Simulation summary

Ba2HgP2 [I4/mmm, No. 139] by PET-OMat-S (machine-learned potential) -> formation energy -0.8 eV/atom
ordered Hf1.5Zr0.5CS [P3m1, No. 156] by WC (remark: doubtful: it includes the strain energy of another functional's geometry) -> formation energy -1.5 eV/atom
ordered LiCdP0.5Sb0.5 [R3m, No. 160] by r2SCAN -> formation energy -0.5 eV/atom
Ti2Au3Ag [P4mm, No. 99] by PET-OMat-S (machine-learned potential) -> formation energy -0.4 eV/atom
ordered Cs0.5Rb0.5InO [Cm, No. 8] by SOGGA (remark: doubtful: it includes the strain energy of another functional's geometry) -> formation energy -1.1 eV/atom
Mo2CoPt5 [Amm2, No. 38] by SevenNet-0 (machine-learned potential) -> formation energy -0.3 eV/atom
TiIr3O8 [R-3, No. 148] by TPSS (remark: doubtful: it includes the strain energy of another functional's geometry) -> formation energy -1.2 eV/atom
AlVO4 [Cmcm, No. 63] by PBEsol -> formation energy -2.7 eV/atom